Calculated properties

the gas-phase silylation Al(CH3)3 + SiHCl3 → Al(SiCl3)(CH3)2 + CH4
functional: CCSD(T)//ωB97X-D3(BJ)
remark: not checked against measurements
ΔH‡ (298 K, singlet path, vs. separated reactants): 125.3 kJ mol⁻¹

gas-phase protolysis IrCp(CO)2 + HCOOH → Ir(HCOO)(CO)2 + CpH
functional: PBE0-D3(BJ)//ωB97X-D3(BJ)
remark: the same calculation in ωB97M-V missed its lab check on activation energies; part of the path wasn't followed, so the barrier may be higher
ΔH‡ (298 K, singlet path, vs. separated reactants): 81.8 kJ mol⁻¹

oxidative addition reaction Ru(CO)4 + CH4 → RuH(CH3)(CO)4 in the gas phase
functional: PBE0-D3(BJ)//ωB97X-D3(BJ)
remark: the same calculation in ωB97M-V missed its lab check on activation energies
ΔH‡ (298 K, singlet path, vs. separated reactants): 56.8 kJ mol⁻¹

gas-phase oxidative addition RhCp + H2O → RhHCp(OH)
functional: PW6B95-D3(BJ)//ωB97X-D3(BJ)
remark: the same calculation in ωB97M-V missed its lab check on activation energies
ΔH‡ (298 K, singlet path, vs. separated reactants): 33.2 kJ mol⁻¹

gas-phase reaction CH3CH(OH)CH2NCH2 → CH3CHCHNCH2 + H2O
functional: r²SCAN+rVV10//PBE0-D3(BJ)
remark: the same calculation in ωB97M-V missed its lab check on main-group barriers
Eyring activation enthalpy at 298 K (single step): 233.3 kJ mol⁻¹

gas-phase reaction SnEt4 + HF → SnEt3F + C2H6
functional: r²SCAN-D4//PBE0-D3(BJ)
remark: not checked against measurements; the barrier from the reactants' complex may be much higher
one-step activation enthalpy at 298 K relative to the separated reactants: 57.4 kJ mol⁻¹

gas-phase reaction SnH3(CF3) → SnH2 + CHF3
functional: ωB97M-V//PBE0-D3(BJ)
remark: not checked against measurements
one-step enthalpy of the transition state relative to the reactants at 298 K: 240.3 kJ mol⁻¹
one-step free-energy barrier, ΔG‡, at T = 298 K and p = 1 bar: 237 kJ mol⁻¹
one-step free-energy barrier, ΔG‡, at T = 500 K and p = 1 bar: 235 kJ mol⁻¹
one-step free-energy barrier, ΔG‡, at T = 700 K and p = 1 bar: 234 kJ mol⁻¹

gas-phase reaction Pb(OtBu)4 → Pb(OH)(OtBu)3 + Me2C=CH2
functional: ωB97M-V
remark: not checked against measurements
one-step enthalpy of the transition state relative to the reactants at 298 K: 234.6 kJ mol⁻¹
one-step free-energy barrier, ΔG‡, at T = 298 K and p = 1 bar: 227 kJ mol⁻¹
one-step free-energy barrier, ΔG‡, at T = 500 K and p = 1 bar: 221 kJ mol⁻¹
one-step free-energy barrier, ΔG‡, at T = 700 K and p = 1 bar: 216 kJ mol⁻¹
Δ‡S (one step, 298 K, 1 bar): 27 J/(mol K)

gas-phase reaction HfCl4 + H2O → HfCl3(OH) + HCl
functional: ωB97M-V//PBE0-D3(BJ)
remark: not checked against measurements; the barrier from the reactants' complex may be much higher
one-step activation enthalpy at 298 K relative to the separated reactants: 12.3 kJ mol⁻¹
Gibbs free energy of activation at 298 K and 1 bar (one step, relative to separated reactants): 51 kJ mol⁻¹
Gibbs free energy of activation at 500 K and 1 bar (one step, relative to separated reactants): 78 kJ mol⁻¹
Gibbs free energy of activation at 700 K and 1 bar (one step, relative to separated reactants): 105 kJ mol⁻¹

gas-phase reaction Pb(NEt2)4 → Pb(NHEt)(NEt2)3 + C2H4
functional: r²SCAN-D4//PBE0-D3(BJ)
remark: not checked against measurements
one-step enthalpy of the transition state relative to the reactants at 298 K: 201.0 kJ mol⁻¹

gas-phase reaction GeH3(OiPr) → GeH2 + iPrOH
functional: ωB97M(2)//PBE0-D3(BJ)
remark: not checked against measurements
one-step enthalpy of the transition state relative to the reactants at 298 K: 234.7 kJ mol⁻¹

bimolecular gas-phase insertion step SiF2 + SnCl4 → Sn(SiClF2)Cl3
functional: PBE0-D3(BJ)//ωB97X-D3(BJ)
remark: the same calculation in ωB97M-V missed its lab check on activation energies
ΔH‡ (298 K, singlet path, vs. separated reactants): -5.6 kJ mol⁻¹

the gas-phase silylation Nb((CH3)3CN)(N(CH3)2)3 + SiH4 → Nb((CH3)3CN)(N(CH3)2)2(SiH3) + HN(CH3)2
functional: PBE0-D3(BJ)//ωB97X-D3(BJ)
remark: not checked against measurements
ΔH‡ (298 K, singlet path, vs. separated reactants): 94.2 kJ mol⁻¹

gas-phase reaction Si(CH3)3(NHSi(CH3)3) + Si(NH2)(OSiH3)3 → Si(CH3)3(NHSi(OSiH3)3) + Si(CH3)3(NH2), second reactant: a molecular model of an amino group on oxide; surface modeled: silicon oxynitride
functional: r²SCAN-D4//ωB97X-D3(BJ)
remark: not checked against measurements
ΔH‡ (298 K, singlet path, vs. separated reactants): 124.9 kJ mol⁻¹

the gas-phase reaction TeH(NEt2) → TeH(NHEt) + C2H4
functional: PBE0-D3(BJ)
remark: not checked against measurements
one-step enthalpy of the transition state relative to the reactants at 298 K: 249.0 kJ mol⁻¹
Δ‡S (one step, 298 K, 1 bar): 5 J/(mol K)

gas-phase abstraction Ru(cymene)(chd) + H → Ru(cyclo[C(CH(CH3)2)CHCHC(CH2)CHCH])(chd) + H2, chd: 1,3-cyclohexadiene, cymene: p-cymene
functional: PBE0-D3(BJ)//ωB97X-D3(BJ)
remark: the same calculation in ωB97M-V missed its lab check on activation energies
ΔH‡(298 K) relative to separated reactants on the doublet surface: 9.8 kJ mol⁻¹